{"formula": "Hg1 S1 Se2 Zn2", "sg": "Imm2, No. 44", "case": "P_Se (next to 2 Hg and 2 Zn), 1-in-10 replacement", "xc": "optB88-vdW", "calculated maximum gap around the Fermi energy [eV]": 0.388, "calculated gap between the highest occupied and lowest unoccupied levels [eV]": 0.000}
{"formula": "Cd1 F7 Tl1 Zr1", "sg": "Cmcm, No. 63", "case": "In_Cd, 1-in-4 replacement", "xc": "HSE", "calculated maximum gap around the Fermi energy [eV]": 3.827, "calculated gap between the highest occupied and lowest unoccupied levels [eV]": 1.302, "total spin moment ms of the cell [μB]": 1, "largest atomic spin magnetic moment [μB]": 0.332}
{"formula": "S2 Sc6 Te3", "sg": "C2, No. 5", "xc": "r²SCAN+SOC", "near-Fermi-level density of states (DOS, window half-width ≈ 0.4 eV) [states/eV per atom]": 0.612}
{"formula": "RbGaCr2O8", "sg": "C2/m", "case": "V substituting for Cr, 1 in 6", "xc": "TASK", "total spin moment ms of the cell [μB]": 1, "largest atomic spin magnetic moment [μB]": 0.732}